DFT results

Calculations on wz-Zn0.67Mg0.33O with Y and compensating vacancies on 4.17% and 2.08% of the cation lattice sites, respectively (stress-free, Zn29Mg16Y2O48 SQS supercell, one configuration, monodomain) with r2SCAN+rVV10 (remark: not checked against measurements) yield a piezoelectric tensor component e33 of 1.69 C/m², a piezoelectric tensor component e31 of -0.57 C/m², a piezoelectric tensor component e15 of -0.41 C/m² and an effective piezoelectric stress coefficient e31,f of a clamped film of -1.63 C/m².
Calculations on Fe on Ga's site next to a vacancy of N in wurtzite GaN in P63mc (charge 0, spin 2, about Cs symmetry, nucleus: Fe with 3 N at 1.99 to 2.03 Å, part of the defect and with the most spin) with HSE06 yield a Voronoi spin population of the atom of 3.680 electrons, an atomic s spin population ρ_s (PAW sphere) of 0.028 electrons, a p-projected spin magnetization within the atom's PAW sphere of 0.059 electrons and a d-orbital spin population in the atom's PAW sphere of 3.479 electrons.